Calculated properties

vdW-DF2 predicts that W2ZrS8 (P-3m1) has a formation energy per atom of -0.91 eV atom⁻¹.
PBEsol gives Ba2Cd2As2O (I4/mmm) an electronic DOS in a window of about ±0.2 eV centered on the Fermi energy of 0.153 states/eV per atom.
rVV10 predicts that CaH2Se2 (P-3m1) has a bulk elastic modulus of 18 GPa.
PBEsol predicts that Lu2CaO4 (Fd-3m) has a Hill-averaged shear modulus GH of 49.93 GPa, a VRH-averaged elastic modulus E of 132.6 GPa, an elastic modulus C11 of 173.2 GPa, an elastic modulus C12 of 106.5 GPa and an elastic modulus C44 of 65.43 GPa.
HSE06 predicts that ScBi2Se4 (R-3m) (remark: doubtful: it includes the strain energy of another functional's geometry) has a formation energy per atom of -0.76 eV atom⁻¹.
PET-OMat-S (machine-learned potential) predicts that TlHBr2 (I4/mcm) has a bulk elastic modulus of 13 GPa.
LDA+U predicts that ZrMnY2S6 (R3) (parallel spin alignment) has a total magnetic moment per atom of 0.50 μ_B/atom.
r²SCAN gives W8Ta2Zr (C2/m) an electronic DOS in a window of about ±0.4 eV centered on the Fermi energy of 0.502 states/eV per atom, a Hill-averaged shear modulus GH of 104.1 GPa, a VRH-averaged elastic modulus E of 275.9 GPa, a Poisson's ratio (Voigt–Reuss–Hill average) of 0.325, a vL (polycrystal) of 4.798 km/s and an aggregate shear-wave velocity VS of 2.443 km/s.
HSE06 gives AuSrS2 (R-3m) an electronic DOS in a window of about ±0.2 eV centered on the Fermi energy of 1.122 states/eV per atom, a mean Fermi velocity ⟨vF⟩ of 1.940 10⁵ m/s, an elastic modulus C11 of 21.94 GPa, an elastic modulus C12 of 33.16 GPa, an elastic modulus C13 of 30.78 GPa and an elastic modulus C33 of 53.05 GPa.
SevenNet-0 (machine-learned potential) predicts that Pd3GeSe5 (R3) (remark: without LO-TO splitting) has a highest-frequency Γ mode without LO–TO splitting of 181 cm⁻¹.
SOGGA gives Ni9ScLa2 (R-3m) (using the La2YNi9 cell parameters) an electronic DOS in a window of about ±0.4 eV centered on the Fermi energy of 1.047 states/eV per atom.
LDA predicts that IrSbP (P21/c) (remark: doubtful) has a harmonic mean of the directional hole effective masses of 0.588 mₑ.
PBEsol gives Ag4Sb (C2/m) a formation energy per atom of 0.02 eV atom⁻¹.
PBEsol predicts that Sn2LaNaO6 (P4/mmm) has an electron effective mass m* of 0.22 mₑ.
TM gives SrPdPO6 (P312) (remark: doubtful: the average over energy may be far from the value at the Fermi level itself, and can even change the other way) an electronic DOS in a window of about ±0.2 eV centered on the Fermi energy of 0.605 states/eV per atom.
r²SCAN gives ScGaO3 (R3m) an electron effective mass m* of 0.30 mₑ.